VSnO4 (I41md) by optB86b-vdW+U (remark: doubtful: it includes the strain energy of another functional's geometry) => energy of mixing from SnO2 and VO2 in the P42/mnm structure -49.83 meV/atom